ωB97X-D3(BJ) run on the gas-phase oxidative addition Ru(CH3)Cp(CO) + HBr → RuH(CH3)CpBr(CO) (remark: a species has a lower, rearranged form) finished: Hirshfeld partial charge on Ru in the reaction product = 0.36 e